Computed values

Formula & Symmetry & System & Theory & Remark & Hall carrier concentration n$_{H}$ at 295 K (from the magnitude of the mean R$_{H}$) [×10²² cm⁻³] & Hall mobility μ$_{H}$ at 295 K per nanometer of mean free path [cm²/(V s)] \\
\hline
YPdPb & P-62m & r2SCAN structure & PBEsol + Boltzmann transport with a constant mean free path & the same calculation in r2SCAN missed its lab check; so anisotropic that a polycrystal's value can lie far from the mean & 0.759 & 3.12 \\
δ-tungsten carbide & - & r2SCAN structure & LAK + Boltzmann transport with a constant mean free path & the same calculation in r2SCAN missed its lab check & 0.436 & 3.93 \\
Li$_{2}$AuGe & F-43m & r2SCAN structure & PBEsol + Boltzmann transport with a constant mean free path & the same calculation in r2SCAN missed its lab check & 3.20 & 1.78 \\
SrCu$_{2}$As$_{2}$ & I4/mmm & r2SCAN structure & LAK + Boltzmann transport with a constant mean free path & the same calculation in r2SCAN missed its lab check & 1.51 & 2.03 \\
TaRuB & Pmma & r2SCAN structure, axes b < c < a & LAK + Boltzmann transport with a constant mean free path & the same calculation in r2SCAN missed its lab check; so anisotropic that a polycrystal's value can lie far from the mean & 1.88 & 2.38 \\
Pd$_{5}$AgP & P4/mmm & r2SCAN structure & r2SCAN with spin–orbit coupling + Boltzmann transport with a constant mean free path & the same calculation in r2SCAN missed its lab check & 3.48 & 1.36 \\
SrPd$_{2}$Ge$_{2}$ & I4/mmm & r2SCAN structure & PBEsol + Boltzmann transport with a constant mean free path & the same calculation in r2SCAN missed its lab check & 15.5 & 0.361 \\
Lu$_{3}$Cu$_{4}$Ge$_{4}$ & Immm & r2SCAN structure, axes a < b < c & PBEsol + Boltzmann transport with a constant mean free path & the same calculation in r2SCAN missed its lab check; so anisotropic that a polycrystal's value can lie far from the mean & 0.954 & 2.31 \\